Computed values

| compound | space group | method | remark | Ba₃SrHf₂S₈–Ba₃SrHf₂Se₈ mixing energy (C2 endmembers as reference) [meV/atom] |
|---|---|---|---|---|
| Hf₂SrBa₃Se₆S₂ | C2 | LDA | doubtful: it includes the strain energy of another functional's geometry | -19.53 |